Calculated properties

formula, space group, case, method, remark, result
α-cristobalite SiO2(101) surface with 4.9 single silanol groups per nm², -, "band of the O-H stretch of OH bonded to Si (one mode per cell) at the reacting site before the step O-Ru(C5H5)* + HCOOH → O-Ru(O2CH)* + CpH (earlier: RuCp2 binds at O-H and loses Cp as CpH), simulation cell of 1.6 nm²", r2SCAN+rVV10, -, avg. bond length (stretching bonds) 0.964 Å; Cartesian spring constant between the bonded atoms along the internuclear axis 49.0 eV/Å²
ZrHCl3 adsorbed on Al-terminated D023-ZrAl3(110), -, -, rev-vdW-DF2, -, sum of net atomic Bader charges over the adsorbate -1.54 e; work function change upon adsorption at one adsorbate per 1.47 nm² 0.15 eV; highest unscaled harmonic adsorbate frequency ω_max 1283 cm-1
wet chemical oxidation of the Si-Si bond in silicon (cluster model SiH(SiH3)(OH)-SiH3) by aqueous ClO⁻, -, "etchant conc. 1 M, single-step oxidation, 3 added explicit H₂O", r2SCAN-D4/SMD//B3LYP-D4, this method missed its lab check, "ΔG of the reactant complex vs. separated reactants (25 °C) 8.9 kJ mol⁻¹; Gibbs energy of the transition state relative to the separated reactants (2 Si-O bonds form, Si-Si breaks and O-Cl breaks, 25 °C) 36.0 kJ/mol; ΔGPC relative to isolated reactants (T = 25 °C) -478.7 kJ mol⁻¹"
bare β-Si3N4(0001), -, "reaction SiH(NMe2)3 → SiH(NMe2)2* + NMe2* (dissociative adsorption), simulation cell of area 1.50 nm²", r2SCAN+rVV10, -, "Si-N distance at the transition state (a bond that the reaction forms, shorter of two) 1.74 Å; Si-N distance at the transition state (a bond that the reaction forms, longer of two) 1.85 Å; saddle-point distance R(Si···N) of the bond broken in the reaction 2.86 Å"
the reaction HI* → H* + I* on Ir(111) precovered with 3.1 acac per nm², -, "1.61 nm² cell, acac: acetylacetonate", harmonic transition-state theory on optB88-vdW//rev-vdW-DF2, "the same calculation in rev-vdW-DF2 missed its lab check on clean surfaces' barriers; the layer has a lower arrangement that the search missed; the barrier may be far too high, as the path may not begin at the reactant's lowest pose; the layer rearranges into a higher form than its reference, and a lower one may exist; the search may have missed a lower arrangement of the layer; the saddle is mainly another motion than the bond's breaking", "log10 k_fwd (s⁻¹) at 200 °C 4.6; log10 k_fwd (s⁻¹) at 300 °C 6.0; log10 k_fwd (s⁻¹) at 400 °C 6.9; log₁₀ of the reaction probability per gas-surface collision at 300 °C, without blocking by the layer -5.9"
GaN, -, "Fe–As complex (Fe_Ga–As_N), charge +2, spin 5/2, about Cs symmetry, nucleus: Ga with 4 N at 1.95 to 1.96 Å, 5.81 Å from the atom with the most spin", PBEsol on HSE06 geometries, a state with opposed spins is lower; not HSE06's ground state; not a gapped ground state in this method; the isotropic part lacks core polarization, ⁶⁹Ga isotropic hyperfine coupling -3.77 MHz; dipolar hyperfine coupling T(⁶⁹Ga) (A∥ = A_iso + 2T) 0.21 MHz
Si dangling bond (backed by three O) with Sb in place of the Si near the interface of SiO2 on Si0.75Ge0.25(001) strained to Si, -, 3.6 Å from interface 2 on the amorphous SiO2 side, hybrid DFT (HSE06), one site in one model; not checked against measurements, passivation reaction energy (negative if exothermic) exchanging atoms with rhombohedral Sb and Si (Fermi level at mid-gap of Si0.75Ge0.25) 1.47 eV
amorphous indium-zinc oxide (2:1 In:Zn), -, "O atom (bonded to 3 In and 1 Zn; 3.02 Å from the defect) at interstitial H (charge -1; as a hydroxyl; nearest metals Zn at 2.5 Å, Zn at 2.6 Å, Zn at 2.6 Å, In at 2.7 Å and In at 2.8 Å)", HSE06 on r2SCAN geometries, "such values missed their lab check; a learned potential made the glass; it may ionize in a larger cell; metals trap two of the electrons, and in HSE06 such forms are almost never as stable as charge +1", C_Q (e²qQ/h) of ¹⁷O 2.90 MHz
4H-SiC, P63mc, "Ti on Si's site next to interstitial H, 4H polytype, charge -1, on the Si site with 4 C at 1.88 to 1.89 Å, atom: C with 3 Si at 1.84 to 1.86 Å and 1 Ti at 2.02 Å, 2.0 Å from the defect", HSE06 ΔSCF on r2SCAN geometries, such values missed their lab check, C 1s BE shift referenced to the same crystallographic site in the pristine host -1.06 eV; C 1s core-level shift with respect to the site-averaged pristine bulk value -1.08 eV
Ru, P63/mmc, "ordered alloy with Pt on 1 of 16 Ru sites, neutral Ru15Pt cell of symmetry P-6m2, in tension along [0001], other stresses relaxed", DFT (r2SCAN), -, [2-1-10] lateral strain at a longitudinal tensile strain of 12.5% -2.3 %; [2-1-10] lateral strain at a longitudinal tensile strain of 15% -2.7 %
amorphous HfO2 surface with F at an areal density of 6.7 atoms/nm², -, "surface Hf atom (bonded to 5 O and F, and to N of the adsorbate; 3.3 Å below the adsorbate-free surface's top heavy atom) beside intact adsorbed HfCp(NMe2)3, surface coverage 0.84 nm⁻²", HSE06 ΔSCF on r2SCAN+rVV10 geometries, "its lab check passed, but had no case like this; one small patch, and a learned potential made the glass; the surface is metastable, as it has a lower form; less sure for a transition metal in a compound", ΔBE(Hf 4f7/2) vs. the substrate peak 0.38 eV
beta-Ga2O3, -, "P substituting for O, O site with Ga coordination number 4 and average bond distance 2.01 Å, supercell moment 0 μB for charge +5, 1 μB for charge +4", hybrid DFT (HSE06), "it has rearranged away from the named sites; the same atoms are lower as another defect; one charge is never the lowest (negative U); an unsure charge correction; the host also self-traps holes; such barriers missed their lab check, and real ones can be far lower", "ΔEb for hole capture, q = +4 (classical, from potential energy curves along the configuration coordinate) 0.07 eV"